| Compound | Symmetry | System | Method | Remark | Result | measured |
|---|---|---|---|---|---|---|
| Ba$_4$PPt | No. 10 | - | DFT-HSE06 | - | formation energy from the elements -0.81 eV per atom | - |
| LaFeSi2 | C2/m | - | DFT-HSE06 | - | volume 17.7 Å3/atom | - |
| BMo$_2$Sn | No. 194 | - | rev-vdW-DF2 | - | mean density of states in a window of roughly ±0.2 eV centred on E$_F$ 0.677 states/eV per atom | - |
| YLuSi2O7 | C2 | - | mBEEF | doubtful | orientationally averaged effective hole mass (harmonic average) 2.719 m_0 | - |
| AlRh | No. 166 | - | HSE12 | - | mean density of states in a window of roughly ±0.4 eV centred on E$_F$ 0.184 states/eV per atom | - |
| Ge$_3$N$_8$SiSn$_2$ | No. 160 | +0.75% uniaxial strain along [0001] | DFT-HSE06 | - | theoretical direct gap E$_g$,dir 2.719 eV | - |
| CSiTi$_2$ | No. 123 | - | MS-B86bl | - | mean density of states in a window of roughly ±0.4 eV centred on E$_F$ 0.221 states/eV per atom | - |
| Bi2ScAlO6 | #146 | - | DFT-PBEsol | without LO-TO splitting | highest phonon wavenumber at q = 0 (without LO–TO splitting) 692 1/cm | - |
| MgCdSSe | P3m1 | at 4 GPa | DFT-HSE06 | - | theoretical bandgap 2.58 eV | - |
| cubic BaF$_2$ | No. 225 | started as fluorite | PET-OMAD-S (machine-learned potential) | - | bulk modulus 64 GPa | bulk modulus 57 GPa (cubic, polycrystal, 293 K) |
| Mn2CoSn | F-43m | -1% biaxial strain in the (111) plane | DFT-r2SCAN | - | theoretical bandgap 0.00 eV | - |
| Zr3NiO | Cmcm | - | HLE17 | - | mean density of states in a window of roughly ±0.2 eV centred on E$_F$ 0.743 states/eV per atom | - |